r²SCAN molecular dynamics gives the recoil ejection of Si from the surface of amorphous Si₃N₄ with NH₂ and NH (rearranged configuration) (single trajectory, Si bonded to 4 N atoms of the slab and 3.29 Å lower than the highest atom, given 19.35 eV of kinetic energy along the outward normal, 1.16 nm² supercell, T = 0 K) (remark: a learned potential made the glass) a potential energy change at 4.81 fs of 3.26 eV, a potential energy change at 10.4 fs of 5.18 eV, a potential energy change at 16.51 fs of 6.89 eV, a potential energy change at 21.97 fs of 8.73 eV, a potential energy change at 29.17 fs of 10.79 eV and a potential energy change at 37.57 fs of 12.43 eV. HSE predicts that amorphous In-Sb oxide (In:Sb = 5:1) (remark: a learned potential made the glass; not checked against measurements) has an In contribution to the CBM of 40 %, a Sb contribution to the CBM of 7 % and an O contribution to the CBM of 53 %. LDA predicts that w-AlN:Sc with Sc at 25% of cation sites ((0001) film with ε_xx = ε_yy = -3% in the film plane, one Al₃₆Sc₁₂N₄₈ SQS supercell, all dipoles reversed together via the layered hexagonal structure) (remark: not checked against measurements) has an energy barrier for polarization reversal of 488.7 meV per formula unit and a relative energy of the reversed state (initial state = 0, dopants not redistributed) of 3.5 meV per formula unit. ωB97M-V/SMD//B3LYP-D4 predicts that the fourth intermediate in the aqueous oxidation of the Si-Si bond of SiF3-SiH3 (a cluster model of silicon) by HO2⁻ (3 further explicit waters, etchant at 1 mol/L, multistep oxidation; at this point: adduct) has a Wiberg index of the scissile Si–Si bond to the leaving group of 0.86, a charge of the central Si in Knizia's intrinsic atomic orbital scheme of 1.65 e, an IAO charge q(Si) of the leaving atom of 0.27 e and a Wiberg bond index (WBI) for the new Si-O bond of 0.55. transition-state theory on HSE06-D3(BJ)//r²SCAN+rVV10 predicts that the reaction [C6H6N]* + MoCl5 → Cl* + [C6H6N]MoCl4 at a full inhibitor layer of aniline (bound by aniline + OH* → C6H6N* + H2O; 4.2 per nm²) on Cu2O(100) with 5.6 bridging OH per nm² (a model of copper's native oxide) (1.43 nm² cell, gas at 10 Pa) (remark: not checked against measurements; a surface atom is drawn up, over an unknown barrier; from a constrained structure, not a true saddle; its electronic state is in doubt; with estimated vibrations) has a lg of the reactive collision probability at the surface at 400 °C of -15.1. r²SCAN+rVV10 with spin–orbit coupling predicts that substrate-free 1L h-BN with one adsorbed In atom (remark: the electrons may not be bound; such values missed their lab check) has an acceptor level (0/-) above E_v of 4.91 eV and an absolute (0/-1) transition level (vacuum level = 0) of -1.13 eV. rev-vdW-DF2//r²SCAN+rVV10 predicts that the reaction Sc* + F* + SiBr4(g) → ScBr* + SiFBr3(g) at a top Sc atom (originally bonded to 5 F) on 5-coordinated surface site of ScF₃ (100) (1.62 nm² slab cell) (remark: not checked against measurements) has a ligand-uptake reaction energy of -0.40 eV. ωB97M-V/SMD//B3LYP-D4 predicts that the second intermediate in the aqueous cleavage of the Si-O bond of Si(OH)F2-OSiH3 (a cluster model of SiO2) by HF with H3PO4 (3 further explicit waters, etchant at 1 mol/L, its parts already together, associative path; at this point: adduct) has a Si-O Wiberg bond order (bond to the leaving group) of 0.41, a charge of the central Si in Knizia's intrinsic atomic orbital scheme of 2.03 e and an IAO charge q(O) of the leaving atom of -0.86 e. rev-vdW-DF2 on r²SCAN+rVV10 geometries gives the reaction Si-O + H2 → Si-H + H-O of one molecule with one Si-O bond in porous low-k organosilicate glass (SiCOH) with two methyl groups per three Si atoms (simulated as Si₂₇C₁₈O₄₅H₅₄) (for one representative 1.62 Å Si–O bond, attacked Si coordinated by 3 O and 1 C, leaving O by 2 Si, Si–O–Si angle 139°) (remark: not checked against measurements; the glass is a bond-switching model) an energy of the molecular precursor state relative to the gas-phase molecule plus the empty glass of -0.10 eV. DD-r²SCAN predicts that Y incorporated on the Ge sublattice in rutile germanium dioxide in No. 136 (lowest formation energy configuration for each q) (remark: the supercell may bias an open shell's anisotropy; not checked against measurements) has a minimum principal component of the elastic dipole tensor, charge state +1, Fermi level at the valence band maximum (positive for expansion) of 24.6 eV, a second-largest principal value of the elastic dipole tensor P_ij at q = +1 with the Fermi level at the valence band edge (positive sign for expansion) of 30.4 eV and a largest principal value of the elastic dipole tensor in charge state +1 with the Fermi level at the VBM (positive for lattice expansion) of 39.8 eV. HISS predicts that V_O near the SiO₂/4H-SiC(112̄0) interface (distance to interface 2 = 3.0 Å, in a-SiO₂, Si coordination number 2) (remark: one site in one model; one charge is only metastable; the same calculation in HSE06 missed its lab check) has an ε(+1/0) − E_VBM, 4H-SiC of -0.21 eV. PBEsol on HSE06 geometries predicts that Al incorporated on the Si sublattice in low quartz (silica) (charge state +1, total spin 1, approximate point group C2) (remark: HSE06, which gave the structure, may spread the hole too far) has a sum of Al atomic spin populations of -0.01 electrons, a sum of O atomic spin populations of 2.04 electrons and a sum of Si atomic spin populations of -0.03 electrons. PBEsol ΔSCF on r²SCAN+rVV10 geometries predicts that a Cl atom (bonded to 2 Zr of the surface) of reacted AlCl3 (split into AlCl2 (on O and Zr) and Cl (on Zr)) on bare monoclinic ZrO2(-111) (coverage 0.75 per nm²) (remark: not checked against measurements; other products may be lower) has a chemical shift ΔE_b of the chlorine 2p3/2 binding energy relative to chlorine bonded to aluminum in AlCl₃ vapour of -3.11 eV. optB88-vdW//rev-vdW-DF2 predicts that the reaction Ir(MeCp)(chd)* + O* → Ir(chd)* + cyclo[C(CH3)(O)CHCHCHCH]* on Ir(211) (chd: 1,3-cyclohexadiene) (remark: this method puts whole depositions too far uphill) has a reaction energy E_rxn, non-interacting separate adsorbates of -0.51 eV. a collision-limit estimate on CCSD(T)//PBE0-D3(BJ) gives the gas-phase reaction VF3 → VF2 + F (remark: not checked against measurements; the program warned about an electronic state) an upper bound on log10(k∞/s⁻¹) at 200 °C of -36.2, an upper bound on log10(k∞/s⁻¹) at 300 °C of -27.1 and an upper bound on log10(k∞/s⁻¹) at 400 °C of -20.7. HSE gives a N self-interstitial in hexagonal gallium nitride (net magnetization 1 μB (q = 0), 0 μB (q = -1)) a generalized coordinate change ΔQ, charge states 0/-1 of 1.45 amu^½ Å and a largest single-atom relaxation between charge states 0 and -1 of 0.11 Å. HSE06-D3(BJ)//r²SCAN+rVV10 predicts that the reaction [C2H3O2]H* + HfCl4 → [C2H3O2]HfCl3* + HCl at a full inhibitor layer of acetic acid (bound by AcOH + OH* → C2H3O2* + H2O; 3.9 per nm²) on amorphous Ta₂O₅ with 4.7 OH per 100 Å² of surface (in-plane cell area 1.27 nm²) (remark: not checked against measurements; one patch of a glass that a learned potential made; the slab has a lower form) has an energy change of reaction from isolated reactants to adsorbed products of -0.86 eV and a reaction energy from the separated reactants to the separated products of -0.58 eV. ωB97M-V/C-PCM//B3LYP-D4 predicts that H₂SO₄-induced splitting of Si(OH)F₂-OSiH₃ (SiO₂ model cluster) at its Si–O bond under aqueous conditions (3 extra explicit H2O, [preassociated etchant] = 1 M, associative mechanism) (remark: this method missed its lab check) has a Gibbs free energy of the reactant complex relative to the separated reactants at 25 °C of 13.9 kJ mol⁻¹, a Gibbs free energy change at 25 °C from the separated reactants to transition state 1 (Si-O bond-forming step) of 35.0 kJ mol⁻¹, a G_rel of the 1st intermediate (adduct, T = 25 °C, referenced to separated reactants) of 32.9 kJ mol⁻¹, a ΔG(IM2) relative to isolated reactants (adduct, T = 25 °C) of 66.9 kJ mol⁻¹, a ΔG(TS3, Si–O cleavage) vs. separated reactants at 25 °C of 70.0 kJ mol⁻¹ and a ΔG of the product complex vs. separated reactants (25 °C) of 38.5 kJ mol⁻¹. PBE0-D3(BJ)//ωB97X-D3(BJ) gives the gas-phase DEA reaction IrClBr + e⁻ → IrCl + Br⁻ (remark: not checked against measurements) a thermochemical threshold at 0 K of 0.26 eV. PBE0-D3(BJ)//ωB97X-D3(BJ) predicts that the gas-phase dissociative ionization e⁻ + Mo(OH)2 → Mo(OH)⁺ + OH + 2 e⁻ (remark: not checked against measurements) has a thermochemical threshold at 0 K of 11.73 eV. r²SCAN+rVV10 gives Ce-doped o-ZrO₂ (Pca2₁) at 12.5% cation substitution with clustered dopants (zero stress, Zr₂₈Ce₄O₆₄ supercell, homogeneous switching via Pbcm with O atoms crossing the cation planes) a mean anion–cation relative displacement of 0.761 Å and a mean effective charge of an anion over its switching displacement of -2.03 e. PBE0-D3(BJ)/SMD//B3LYP-D4 with 12 explicit outer waters predicts that the proton dissociation step [GaF(H₂O)₅]^2+ <=> [GaF(OH)(H₂O)₄]^+ + H^+ in water (remark: the same calculation in ωB97M-V/SMD missed its lab check; the method's mean absolute error on like measurements is 2.2 log units) has a dissociation constant (pKa, 25 °C) of 3.1. PBE0-D3(BJ)/SMD//B3LYP-D4 predicts that low-k OSG hydrolysis in water with NH₃ assisting (cluster Si(CH₃)(OH)₂-OSiH₃, Si-O bond broken) (3 additional explicit H₂O, etchant at 1 mol L⁻¹, associative reaction path) (remark: this method missed its lab check) has a free energy of activation ΔG_act (25 °C, max. rise from reactants or any prior minimum) of 67.1 kJ mol⁻¹ and a log10 of the Eyring rate constant per bond (s⁻¹) at 25 °C and 1 M etchant of 1.0. GGA-PBEsol predicts that interstitial O in an amorphous Al₂O₃ stack with Mo(110) electrodes on both sides and 6.2 extra O per nm² (interface 2, 1.1 Å from the electrode's surface plane, 8.9×10¹³ /cm²) (remark: one site in one model) has a number of electrons the electrode gains from the defect, from Bader analysis of -0.99 and a net atomic charge of O from Bader analysis of -1.29 e. CCSD(T)//PBE0-D3(BJ) predicts that the gas-phase reaction TiCp2Cl2 + H2 → TiCpHCl2 + CpH (remark: not checked against measurements) has an enthalpy change of the reaction at 298 K of 125.5 kJ mol⁻¹. r²SCAN on r²SCAN+rVV10 geometries predicts that the reaction Si-C + H2 → Si-H + H-C of one molecule with one Si-C bond in H-containing amorphous SiBCN (8 at.% H, simulated as Si₂₈B₂₄N₅₄C₈H₁₀) (averaged over 3 representative bonds) (remark: barely checked against measurements; the glass is a bond-switching model; this glass's gap and easiest reactions may be those of defects; probably about 0.2 eV too low, to judge by coupled cluster on molecules; many such bonds gave no path) has a TS energy (relative to the isolated molecule and bare glass) of 3.13 eV and an activation energy relative to the molecule's lowest-energy state next to the bond of 1.53 eV. PBEsol ΔSCF on r²SCAN+rVV10 geometries predicts that an O atom (bonded to C, and to Si of the surface) of intact adsorbed hexafluoroacetylacetone (enol) on clean Si(100)-p(2×2) surface with asymmetric dimers (surface coverage 0.85 nm⁻²) (remark: its lab check passed, but had no case like this) has an E_B(O 1s) (adsorbate-free surface E_vac = 0, calibrated to one experimental line) of 537.46 eV. optB88-vdW//rev-vdW-DF2 gives OH adsorbed on Co/Si-terminated CoSi₂(110) (slab cell with a surface area of 1.21 nm²) (remark: not checked against measurements; lies above a mixture of thinner and denser layers in rev-vdW-DF2) a mean reaction energy per adsorbate for forming the adlayer from H₂O(g) and H₂(g), at 4.9 nm⁻² of -0.94 eV and a mean reaction energy per adsorbate for forming the adlayer from H₂O(g) and H₂(g), at 6.6 nm⁻² of -0.92 eV. HSE06 on r²SCAN geometries predicts that an In atom (neighbours O at 2.15, 2.15, 2.19, 2.19, 2.23 and 2.24 Å; nearest metal Ga at 2.96 Å; 4.83 Å from the defect) at an O vacancy (charge +1; the missing O was bonded to 1 In, 1 Ga and 1 Zn; nearest metals Ga at 1.7 Å, Zn at 2.1 Å, In at 2.2 Å, Zn at 2.8 Å and Zn at 3.0 Å) in am-InGaZnO₄ (remark: a learned potential made the glass; this form is never the stable one in HSE06) has an integrated s spin density within the atom's PAW sphere of 0.001 electrons, a p-orbital spin population in the atom's PAW sphere of 0.001 electrons and a d-orbital spin population in the atom's PAW sphere of 0.001 electrons. RPBE//rev-vdW-DF2 predicts that dissociation of adsorbed SiFI₃ into adsorbed SiI₃ and an adsorbed F atom on Si-terminated PtSi(011) (axes b < a < c) (remark: the path may rise further; only an estimate, as no saddle converged; further bonds break past the saddle) has a transition-state energy relative to the gas-phase reactant of 0.62 eV. harmonic transition-state theory on rev-vdW-DF2 gives SiHN(CH₃)₂* → N(CH₃)₂* + SiH* on Si-terminated RhSi(011) (MnP-type, b < a < c) (remark: this method missed its lab check on barriers) a lg(k_fwd/s⁻¹) at 200 °C of 8.1, a lg(k_fwd/s⁻¹) at 300 °C of 9.1, a lg(k_fwd/s⁻¹) at 400 °C of 9.8 and a log10 of the reverse rate coefficient in s⁻¹ per surface site at 300 °C, for unit coverages of the reacting species of 12.0. r²SCAN gives an excess Ba atom in non-crystalline InGaZnO₄ (charge state +2, averaged over cells) (remark: a learned potential made the glass) a Bader charge on the barium (Ba) atom before migration of 1.60 e, a total magnetisation at the starting point of the migration path of 0 μ_B, a Ba nearest-neighbor distance before migration of 2.54 Å and a network deformation energy of the glass in the initial configuration of the diffusion hop of 2.62 eV.